We ran DFT (LDA) on perovskite BaZrO3 with 1 Bi for Ba and 1 K for Ba in 8 formula units (lowest arrangement found, stress-free, space group Pm, pseudocubic axes a ≤ b ≤ c) (remark: not checked against measurements) and found that its lattice constant a is 4.118 Å, its lattice constant b is 4.146 Å, its lattice constant c is 4.158 Å, its volume per formula unit is 70.97 Å³, its mean bond angle at the anions that join octahedra is 169.5 degrees and its largest deviation of a cell angle from 90° is 0.3 degrees.
We ran DFT (LDA) on (Mg, Si)-codoped w-GaN with Mg on 8.33% and Si on 8.33% of cation sites ((0001) film at +2% biaxial strain, one quasi-random Ga40Mg4Si4N48 cell) (remark: not checked against measurements) and found that its lattice constant a is 3.209 Å and its lattice constant c is 5.073 Å.